{"formula": "trigonal As1 Ga3 P2", "sg": "P3m1, #156", "case": "+1.5% [112̄0]/[0001] shear strain", "xc": "HSE06@PBE", "calculated E_gap [eV]": 1.98}
{"formula": "LiNbO3-type MgSiO₃", "case": "+2.4% isotropic strain within the (0001) plane", "lab value": "unstrained MgSiO3 (enstatite, Pbca): band gap = 8.8 eV (300 K, normal-incidence specular reflectance)", "xc": "PBE0@PBE", "calculated E_gap [eV]": 7.11}
{"formula": "delafossite CuAlO₂", "sg": "R3̄m, #166", "xc": "WC", "effective mass of electrons [m0]": 0.66}
{"formula": "rhombohedral Co1 O1 Pd1 Se1", "sg": "R3m, #160", "xc": "PBEsol", "a-axis lattice constant [Å]": 3.107, "lattice constant c [Å]": 19.82, "density [g cm⁻³]": 7.829, "average nearest-neighbour interatomic distance [Å]": 2.057}
{"formula": "monoclinic Ag5 Ba2 La1 S6", "sg": "C2/m, #12", "case": "+2.4% isotropic strain within the (001) plane", "xc": "PBEsol", "maximum first-shell Ag–neighbour separation r_max [Å]": 2.988, "strain perpendicular to the (001) plane [%]": -1.741}
{"formula": "nickeline (NiAs)", "sg": "P6₃/mmc, #194", "case": "-3% isotropic strain within the (0001) plane", "xc": "PBEsol", "remark": "without LO-TO splitting", "highest Γ-point phonon frequency [1/cm]": 261}
{"formula": "monoclinic Cd4 Hg1 Mg3 Se8", "sg": "Pm, #6", "case": "+2% isotropic strain within the (010) plane", "xc": "SevenNet-0 (machine-learned potential)", "atomic volume [A^3/atom]": 29.5}
{"formula": "tetragonal Ba2 Hf1 O6 Ru1", "sg": "P4/mmm, #123", "case": "+0.8% isotropic strain within the (001) plane", "xc": "PBEsol", "remark": "not the ground state", "magnetic moment [μB/atom]": 0.14}
{"formula": "tetragonal Hf1 O8 Ti1 Zr2", "sg": "I4̄2m, #121", "case": "[100] axis strained uniaxially by +3%", "xc": "PBEsol", "calculated minimum direct band gap [eV]": 3.450}
{"formula": "trigonal Ge3 Si8 Sn1", "sg": "P3m1, #156", "xc": "LDA", "remark": "doubtful: it includes the strain energy of another functional's geometry", "heat of formation [eV per atom]": 0.08}
{"formula": "In6 S5 Te1", "case": "2D sheet, εxx = +1.5%, other strain components zero, x ∥ shortest lattice vector", "xc": "HSE06@PBE", "remark": "doubtful", "VBM depth below vacuum [eV]": 6.72}
{"formula": "trigonal Cd6 S5 Se1", "sg": "P3m1, #156", "xc": "PBEsol", "remark": "without LO-TO splitting", "highest Γ-point phonon frequency [1/cm]": 293}